HSE06 run on ReWTe4 (space group P-3m1) finished: net magnetization = 0.17 μB per atom
BLYP run on LaIrCoO6 (space group P312), at 4 GPa finished: net magnetization = 0.29 μB per atom
BLYP run on Co5Fe (space group Cmmm) finished: net magnetization = 1.76 μB per atom
r2SCAN+SOC run on Au2Mn (space group I4/mmm) finished: net magnetization = 1.40 μB per atom; vs observed: saturation moment per atom 1.13 μB (tetragonal, in a saturating field, field-induced ferromagnetic state, fields up to 300 kOe, pulsed-field magnetization)
PBEsol run on CoPd5 (space group P-62m), spins up-up-down finished: net magnetization = 0.23 μB per atom
PBEsol run on GdNi2P2 (space group I4/mmm) finished: net magnetization = 1.38 μB per atom
SOGGA run on ScCr2Ge2 (space group I4/mmm), -1.5% biaxial strain in the (001) plane, other dimensions held finished: net magnetization = 0.00 μB per atom
HISS run on Cs3MnCl5 (space group I4/mcm) finished: net magnetization = 0.56 μB per atom